First-principles data

monoclinic zirconium dioxide in P21/c, monoclinic, interstitial H atom (H_i), charge 0, spin 1/2, about C1 symmetry, nucleus: Zr with 7 O at 2.05 to 2.29 Å, 3.32 Å from the atom with the most spin by HSE (remark: hardly checked against measurements for such a metal; this charge is never the stable one; much of the isotropic part may be the PAW potential's error; the isotropic part is numerically unsure by about 3 MHz; the orbital term is left out, and may be large; the isotropic part lacks core polarization) → a_iso(⁹¹Zr) 9.10 MHz
HZO in Pc, monoclinic, Sb atom occupying a Hf lattice site (Sb_Hf), polar orthorhombic phase, Hf and Zr in alternate (001) planes, charge -2, spin 1/2, about C1 symmetry, nucleus: Zr with 7 O at 2.13 to 2.35 Å, with the most spin by PBEsol on HSE06 geometries (remark: hardly checked against measurements for such a metal; this charge is never the stable one; a lower, rearranged state exists; much of the isotropic part may be the PAW potential's error; the isotropic part is numerically unsure by about 3 MHz; the orbital term is left out, and may be large; the isotropic part lacks core polarization) → a_iso(⁹¹Zr) 26.9 MHz